crystal	symmetry	method	remark	heat of formation [eV per atom]
Ge$_{2}$Ir$_{3}$Pd$_{3}$Si	No. 174	r²SCAN+SOC	doubtful: it includes the strain energy of another functional's geometry	-0.33
Cu$_{2}$HgSe$_{2}$SnTe$_{2}$	No. 42	HSE	doubtful: it includes the strain energy of another functional's geometry	-0.32
KSe	No. 71	r²SCAN+D3(BJ)	doubtful: it includes the strain energy of another functional's geometry	-1.09
NbPdPt	No. 107	RPA@r²SCAN	-	-0.61
AsGaInP	No. 31	PET-OMat-S (machine-learned potential)	-	-0.29
As$_{2}$Ga$_{4}$NP	No. 38	r²SCAN	-	-0.29
NbV3W2	P3m1	HSE	-	-0.02
Fe$_{4}$Si$_{3}$SnY$_{2}$	No. 38	r²SCAN	-	-0.46